DFT results

Calculations on the band of the bend of OH bonded to In and Si (one mode per cell) at the reacting site after the step In-O-H* + HfCl4 → In-O-HfCl3* + HCl (earlier: InMe3 binds at O-H and loses Me as CH4, then H2O replaces the grafted group's Me with OH, releasing CH4 (twice)) on α-cristobalite SiO2(101) surface with 4.9 single silanol groups per nm² (1.6 nm² cell) with r2SCAN+rVV10 (remark: not checked against measurements; the product may have lower forms) yield an infrared intensity (per cell, field normal to the surface) of 33 km/mol. With GGA-PBEsol, we obtain for the band of the N-H stretch of hydrogen-bonded NH bonded to two Si (one mode per cell) at the reacting site after the step N-H* + Si(nPr)(OMe)3 → N-Si(nPr)(OMe)2* + MeOH on β-phase Si3N4 (0001) surface with areal densities of 6.0 NH2/nm² and 6.0 NH/nm² (1.5 nm² cell) (remark: not checked against measurements; the product may have lower forms; rough, from few k-points) an infrared intensity (per cell, summed over both in-plane directions) of 1000 km/mol. With GGA-PBEsol, we obtain for the band of the symmetric Al-C stretch of CH3 bonded to Al (one mode per cell) at the reacting site after the step Si-H* + AlMe3 → Si-AlMe2* + CH4 on Si(100)-(2×1), with one H on each dimer atom (1.2 nm² cell) (remark: not checked against measurements; the product may have lower forms; rough, from few k-points) an infrared intensity (per cell, summed over both in-plane directions) of 11 km/mol.